Calculated properties

Formula & Symmetry & Theory & Softest optical mode frequency at q = 0 (negative if unstable) [cm-1] \\
\hline
ordered In$_{0.5}$Ga$_{0.5}$P$_{0.25}$As$_{0.75}$ & P3m1, no. 156 & DFT-r2SCAN & 39.96 \\